DFT results

formula; space group; system; functional; remark; result
hexagonal YGaO3; P63cm; electron transport; HSE06 with spin–orbit coupling; -; "thermoelectric power at 600 K and a carrier density of 1e+18 cm⁻³ -463 μV/K; thermoelectric power at 600 K and a carrier density of 1e+19 cm⁻³ -269 μV/K; thermoelectric power at 600 K and a carrier density of 1e+20 cm⁻³ -107 μV/K"
La2AgCuO2S2; P-4m2; holes; r2SCAN with spin–orbit coupling; -; "thermoelectric power at 600 K and a carrier density of 1e+18 cm⁻³ 683 μV/K; thermoelectric power at 600 K and a carrier density of 1e+19 cm⁻³ 485 μV/K; thermoelectric power at 600 K and a carrier density of 1e+20 cm⁻³ 290 μV/K; thermoelectric power at 600 K and a carrier density of 1e+21 cm⁻³ 117 μV/K"
C2H18N8O8P2; P-1; electrons; r2SCAN with spin–orbit coupling; -; "thermoelectric power at 600 K and a carrier density of 1e+18 cm⁻³ -610 μV/K; thermoelectric power at 600 K and a carrier density of 1e+19 cm⁻³ -413 μV/K; thermoelectric power at 600 K and a carrier density of 1e+20 cm⁻³ -230 μV/K; thermoelectric power at 600 K and a carrier density of 1e+21 cm⁻³ -99 μV/K"
BaSeS2; P-421m; electrons; r2SCAN with spin–orbit coupling; -; "thermoelectric power at 600 K and a carrier density of 1e+18 cm⁻³ -577 μV/K; thermoelectric power at 600 K and a carrier density of 1e+19 cm⁻³ -381 μV/K; thermoelectric power at 600 K and a carrier density of 1e+20 cm⁻³ -204 μV/K; thermoelectric power at 600 K and a carrier density of 1e+21 cm⁻³ -104 μV/K"
ordered Bi2Te1.5Se1.5; Cm; electron transport; r2SCAN with spin–orbit coupling; The undoped crystal's own electrons and holes change the coefficient by 10 μV/K or more up to 10¹⁸ per cm³ at 300 K, up to 10¹⁹ at 600 K and up to 10²⁰ at 900 K, and the second set's often at heavier doping and lower temperature too. Those values hang on the gap, and on giving electrons and holes the same relaxation time. r2SCAN usually makes a gap too narrow. HSE06 gives these bands a gap of 0.21 eV; "thermoelectric power at 600 K and a carrier density of 1e+18 cm⁻³ -33 μV/K; thermoelectric power at 600 K and a carrier density of 1e+19 cm⁻³ -151 μV/K; thermoelectric power at 600 K and a carrier density of 1e+20 cm⁻³ -101 μV/K"
BaTeO3 (barium tellurite); P21/m; mobile holes (h⁺); r2SCAN with spin–orbit coupling; -; "thermoelectric power at 600 K and a carrier density of 1e+18 cm⁻³ 757 μV/K; thermoelectric power at 600 K and a carrier density of 1e+19 cm⁻³ 559 μV/K; thermoelectric power at 600 K and a carrier density of 1e+20 cm⁻³ 360 μV/K; thermoelectric power at 600 K and a carrier density of 1e+21 cm⁻³ 160 μV/K"
Cu2InBS4; I-4; electron transport; r2SCAN with spin–orbit coupling; -; "thermoelectric power at 600 K and a carrier density of 1e+18 cm⁻³ -402 μV/K; thermoelectric power at 600 K and a carrier density of 1e+19 cm⁻³ -214 μV/K; thermoelectric power at 600 K and a carrier density of 1e+20 cm⁻³ -87 μV/K"
Cu2ZnSiTe3S; Cm; electron transport; HSE06 with spin–orbit coupling; -; "thermoelectric power at 600 K and a carrier density of 1e+18 cm⁻³ -431 μV/K; thermoelectric power at 600 K and a carrier density of 1e+19 cm⁻³ -243 μV/K; thermoelectric power at 600 K and a carrier density of 1e+20 cm⁻³ -108 μV/K"
2H-copper indium oxide; -; electron transport; HSE06 with spin–orbit coupling; -; "thermoelectric power at 600 K and a carrier density of 1e+18 cm⁻³ -484 μV/K; thermoelectric power at 600 K and a carrier density of 1e+19 cm⁻³ -289 μV/K; thermoelectric power at 600 K and a carrier density of 1e+20 cm⁻³ -121 μV/K"
Ba3Ga4O9; P-1; mobile holes (h⁺); HSE06 with spin–orbit coupling; The holes are so heavy that they may hop rather than move in bands, which the calculation assumes; "thermoelectric power at 600 K and a carrier density of 1e+18 cm⁻³ 794 μV/K; thermoelectric power at 600 K and a carrier density of 1e+19 cm⁻³ 596 μV/K; thermoelectric power at 600 K and a carrier density of 1e+20 cm⁻³ 397 μV/K; thermoelectric power at 600 K and a carrier density of 1e+21 cm⁻³ 201 μV/K"
BiNbO4; C2/c; electrons; HSE06 with spin–orbit coupling; -; "thermoelectric power at 600 K and a carrier density of 1e+18 cm⁻³ -756 μV/K; thermoelectric power at 600 K and a carrier density of 1e+19 cm⁻³ -558 μV/K; thermoelectric power at 600 K and a carrier density of 1e+20 cm⁻³ -361 μV/K; thermoelectric power at 600 K and a carrier density of 1e+21 cm⁻³ -176 μV/K"
Sr2CdWO6; P21/c; electrons; r2SCAN with spin–orbit coupling; -; "thermoelectric power at 600 K and a carrier density of 1e+18 cm⁻³ -762 μV/K; thermoelectric power at 600 K and a carrier density of 1e+19 cm⁻³ -564 μV/K; thermoelectric power at 600 K and a carrier density of 1e+20 cm⁻³ -367 μV/K; thermoelectric power at 600 K and a carrier density of 1e+21 cm⁻³ -179 μV/K"